The reaction Sn (adatom) + Si (top layer) → Sn (top layer) + Si (adatom) (incorporation of an adatom) on clean Si(001)-(2×1) under −1.5% biaxial strain (cell cross-section 2.29 nm² parallel to the surface) was studied in r2SCAN+rVV10 (remark: not checked against measurements), where its incorporation energy (negative if favourable) equals 0.23 eV.